Computed values

## electron-impact cracking of BCl3(AsH3) gas to BCl3⁺ + AsH3 + 2e⁻
ωB97M-V//ωB97X-D3(BJ) results
remark: not checked against measurements
thermochemical threshold at 0 K: 11.33 eV

## gas-phase dissociative electron attachment e⁻ + nPrSH → nPr + SH⁻, parent molecule: 1-propanethiol
PBE0-D3(BJ)//ωB97X-D3(BJ) results
remark: not checked against measurements
thermochemical threshold at 0 K: 0.89 eV

## reaction CCl2Br2(g) + e⁻ → CCl2Br(g) + Br⁻(g)
CCSD(T)//ωB97X-D3(BJ) results
remark: not checked against measurements
thermochemical threshold at 0 K: -1.00 eV

## the gas-phase dissociative ionization e⁻ + GaMe(NMe2) → GaMe + NMe2⁺ + 2 e⁻
PBE0-D3(BJ)//ωB97X-D3(BJ) results
remark: not checked against measurements; a ground state's spin is unsure; the ion is taken intact, though it has a lower isomer
thermochemical threshold at 0 K: 10.22 eV

## gas-phase dissociative ionization e⁻ + ZnEtI → ZnI + C2H5⁺ + 2 e⁻
ωB97M-V//ωB97X-D3(BJ) results
remark: not checked against measurements
thermochemical threshold at 0 K: 10.81 eV

## the gas-phase ion-pair formation e⁻ + AsH2Br → AsHBr⁺ + H⁻ + e⁻
ωB97M-V//ωB97X-D3(BJ) results
remark: not checked against measurements
thermochemical threshold at 0 K: 10.88 eV

## CFCl2⁻ formation by electron attachment to gas-phase CFCl2Br with loss of a neutral bromine atom
ωB97M-V//ωB97X-D3(BJ) results
remark: not checked against measurements
thermochemical threshold at 0 K: 0.42 eV

## electron-impact ion-pair formation from gas-phase GeH(OH) giving Ge(OH)⁺ and H⁻
PBE0-D3(BJ)//ωB97X-D3(BJ) results
remark: not checked against measurements
thermochemical threshold at 0 K: 9.08 eV